Task: estimate the HSE06 ΔSCF on r2SCAN geometries result for an O atom (neighbours Ga at 1.77 Å (which has 4 O), Zn at 1.96 Å (4 O), Zn at 1.97 Å (4 O); 2.96 Å from the defect) at an O vacancy holding one H (charge +1; as H on metal; the missing O was bonded to 2 Ga and 1 Zn; nearest metals Ga at 1.8 Å, Zn at 2.0 Å, Ga at 2.7 Å, Zn at 3.1 Å and Zn at 3.6 Å) in amorphous InGaZnO4 of low density (5.24 g/cm³) (remark: not checked against measurements; a learned potential made the glass; without the cell's charged background, about 0.2 eV higher per unit of positive charge).
Answer: O 1s chemical shift in binding energy, referenced to the average of all O sites in the defect-free film 0.29 eV

Task: estimate the transition-state theory on optB88-vdW//r2SCAN+rVV10 result for the reaction O-H* + Ru(PhEt)(Et-chd) → O-Ru(PhEt)(Et-chd·H)* (Ru(PhEt)(Et-chd) = (1-ethyl-1,4-cyclohexadiene)(ethylbenzene)ruthenium) on amorphous Ta2O5 surface bearing 4.7 OH groups per nm² (1.27 nm² cell, gas at 10 Pa) (remark: r2SCAN+rVV10 missed its lab check on sticking probabilities; a lower path may exist; a structure isn't fully relaxed; one patch of a glass that a learned potential made; the path runs on past a lower product; the product can fall back, so it assumes a further step that takes 1 s; the slab has a lower form; with estimated vibrations).
Answer: log10 of the site-normalized net reaction rate in s⁻¹ at 150 °C, with competing channels neglected -6.6, log10 of the site-normalized net reaction rate in s⁻¹ at 250 °C, with competing channels neglected -5.7, log10 of the site-normalized net reaction rate in s⁻¹ at 350 °C, with competing channels neglected -6.9 and log10 of the site-normalized net reaction rate in s⁻¹ at 450 °C, with competing channels neglected -8.1

Task: estimate the a collision-limit estimate on PBE0-D3(BJ) result for the gas-phase reaction SnH3(OiPr) → SnH2(OiPr) + H (remark: not checked against measurements).
Answer: upper bound on log10(k∞/s⁻¹) at 200 °C -15.9, upper bound on log10(k∞/s⁻¹) at 300 °C -10.2 and upper bound on log10(k∞/s⁻¹) at 400 °C -6.1

Task: estimate the transition-state theory on rev-vdW-DF2//r2SCAN+rVV10 result for the reaction [C2H3O2]* + Mo(MeCp)(CO)2(NO) → [C2H3O2]Mo(MeCp)(CO)(NO)* + CO (Mo(MeCp)(CO)2(NO) = dicarbonyl(methylcyclopentadienyl)(nitrosyl)molybdenum) at a full inhibitor layer of acetic acid (bound by AcOH + OH* → C2H3O2* + H2O; 5.4 per nm²) on amorphous Al2O3 surface bearing 7.2 OH groups per nm² (1.11 nm² cell, gas at 10 Pa) (remark: not checked against measurements; from a constrained structure, not a true saddle; one patch of a glass that a learned potential made; the reference layer relaxed to a lower form; the slab has a lower form; with estimated vibrations).
Answer: Arrhenius activation energy at 250 °C, relative to the adsorbed state 1.55 eV, log10 of the surface reaction rate constant relative to the adsorbed state, k in s⁻¹, T = 250 °C -3.2, log10 of the rate constant of the reverse reaction in s⁻¹ at 250 °C 10.6 and log10 of the reactive sticking probability at 250 °C -17.1

Q: What does transition-state theory on r2SCAN-D4//PBE0-D3(BJ) with Lindemann falloff give for the gas-phase reaction SiH3N(C(CH3)(NCH(CH3)2))(CH(CH3)2) → SiHN(C(CH3)(NCH(CH3)2))(CH(CH3)2) + H2 (remark: the same calculation in ωB97M-V missed its lab check on main-group rates)?
A: The lg(k/s⁻¹) at 300 °C in 100 Pa of N2 is -5.9.

Q: What does DD-r2SCAN give for Si on Zr's site next to a vacancy of O in monoclinic ZrO2 (P21/c) (in its lowest form at each charge) (remark: its two charges lie on unlike sites or axes; not checked against measurements)?
A: The (2+/0) charge transition level above the VBM is 4.53 eV, the d(ET − EV)/dp, +2/0 level is 18 meV/GPa and the pressure coefficient of the depth of the (+2/0) charge transition level below the conduction band edge is -16 meV/GPa.

Task: estimate the B2GP-PLYP-D3(BJ)//ωB97X-D3(BJ) result for gaseous GaMe2(OH) (name: hydroxodimethylgallium) (remark: not checked against measurements).
Answer: vertical ionization energy 9.96 eV and adiabatic ionization energy 9.08 eV

Q: What does CCSD(T)//ωB97X-D3(BJ) give for the gas-phase dissociative ionization e⁻ + ZnCl2(NH3) → ZnCl(NH3) + Cl⁺ + 2 e⁻ (remark: not checked against measurements)?
A: The thermochemical threshold at 0 K is 17.61 eV.

Task: estimate the r2SCAN + harmonic transition-state theory result for an Si2=N• dangling bond near the Si3N4/polar Al0.25Ga0.75N interfaces (2.7 Å into the amorphous Si3N4 from interface 1, the metal face, (0001), of Al0.25Ga0.75N against Si3N4, total charge 0, reaction: N-H → bare N + H on a nearby anion) (remark: one path at one site in one model; only H's modes are counted; no tunnelling; not checked against measurements).
Answer: hydrogen-to-deuterium isotope effect on the forward reaction rate at 125 °C 3.5, hydrogen-to-deuterium isotope effect on the forward reaction rate at 400 °C 2.2, reverse-rate isotope ratio, H over D, at T = 125 °C 3.4 and reverse-rate isotope ratio, H over D, at T = 400 °C 2.2

Task: estimate the optB88-vdW on rev-vdW-DF2 geometries result for an ordered monolayer of the sulfonic acid C6H6O3S (R-SO3H → RSO3* + H*, R = phenyl, H* on a surface anion) on clean monoclinic WO3(001) (3.69 molecules per nm², 2 per cell) (remark: this kind of calculation missed its lab check; such changes were mostly too negative; protons moved, so the layer isn't quite the equation's product).
Answer: change in work function after coating, taken as the vacuum-level step with band bending neglected -2.61 eV

Task: estimate the optB88-vdW//rev-vdW-DF2 result for the reaction RuO(chd)* → Ru(chd)* + O* on Ru(0001) (chd: 1,3-cyclohexadiene) (remark: the same calculation in rev-vdW-DF2 missed its lab check; the barrier may be far too high, as the path may not begin at the reactant's lowest pose).
Answer: forward activation barrier from the adsorbed reactant 0.39 eV

Q: What does TASK on r2SCAN geometries give for cadmium-doped InP (F-43m) with a dopant concentration of 3.1×10²⁰ atoms/cm³ (1.56% of the indium replaced) (periodic array of neutral dopants, at the undoped r2SCAN+rVV10 lattice, no spin-orbit coupling) (remark: not checked against measurements)?
A: The hole Fermi energy (Ev − EF) with the acceptors replaced by host atoms and their holes compensated by jellium is 0.116 eV.